First-principles data

## tetragonal CuAl₆ [I4/mmm, no. 139], (001)-plane biaxial strain: -2.25%, cell clamped out of plane
PBEsol results
N(E) within ~0.2 eV of E_F: 0.356 states/eV per atom
strain energy per atom: 10.81 meV atom⁻¹
average in-plane stress (tensile positive): -5.276 GPa

## Cr5Fe [Cmmm]
LDA results
N(E) within ~0.2 eV of E_F: 1.019 states/eV per atom
spin polarisation of the electronic states near the Fermi level: 25.30 %
largest single-site spin moment (m_max): 1.873 μB

## rhombohedral BaCoZnAl [R3m, no. 160]
TPSS results
N(E) within ~0.2 eV of E_F: 0.791 states/eV per atom
mean carrier speed at the Fermi energy: 3.197 10⁵ m/s

## tetragonal BaCu₂P₂ [P4/nmm, no. 129], (001) plane strained biaxially by +3%
PBEsol results
N(E) within ~0.2 eV of E_F: 0.411 states/eV per atom
average in-plane stress (tensile positive): 4.327 GPa

## Ti3VN4 [Cmmm]
PBEsol results
N(E) within ~0.2 eV of E_F: 0.469 states/eV per atom

## RuRh2Al3 [P-3m1]
rev-vdW-DF2 results
N(E) within ~0.2 eV of E_F: 0.197 states/eV per atom

## CrSn4C5 [P3m1]
r2SCAN+SOC results
N(E) within ~0.2 eV of E_F: 0.123 states/eV per atom
largest single-site spin moment (m_max): 2.360 μB
maximum magnitude of the site-projected orbital moment: 0.025 μB

## InBAs2 [R3m]
r2SCAN results
N(E) within ~0.2 eV of E_F: 0.052 states/eV per atom

## Ti4AsSb2Bi [P2/m]
HSE06 results
N(E) within ~0.2 eV of E_F: 0.414 states/eV per atom

## B2 TiRu, uniaxial strain ∥ [111]: -0.75%
SCAN results
N(E) within ~0.2 eV of E_F: 0.210 states/eV per atom
mean carrier speed at the Fermi energy: 7.694 10⁵ m/s
strain energy per atom: 0.928 meV atom⁻¹
tension-positive uniaxial stress: -2.009 GPa

## YScTi2V2Ir4 [C222], -3% biaxial strain in the (001) plane
LDA results
N(E) within ~0.2 eV of E_F: 0.677 states/eV per atom

## Mn4GaTl [Cmmm]
optB88-vdW results
N(E) within ~0.2 eV of E_F: 1.059 states/eV per atom

## trigonal CrW₃C₂N₂ [P3m1, no. 156]
LDA results
N(E) within ~0.2 eV of E_F: 0.344 states/eV per atom

## tetragonal LaRuCoSi₂ [I4̄m2, no. 119]
r2SCAN results
N(E) within ~0.2 eV of E_F: 0.506 states/eV per atom
G_Hill: 83.73 GPa
aggregate Young's modulus Y (VRH): 205.0 GPa
C11: 264.2 GPa
C12: 102.1 GPa
C13: 77.02 GPa

## trigonal NbVInC [P3̄m1, no. 164]
PBEsol results
N(E) within ~0.2 eV of E_F: 0.637 states/eV per atom
G_Hill: 102.3 GPa
aggregate Young's modulus Y (VRH): 254.1 GPa
C11: 293.4 GPa
C12: 71.46 GPa
C13: 117.6 GPa

## AsSb [P63mc]
rev-vdW-DF2 results
N(E) within ~0.2 eV of E_F: 0.370 states/eV per atom
mean carrier speed at the Fermi energy: 3.731 10⁵ m/s
energy relative to the C2/m phase: 189.8 meV atom⁻¹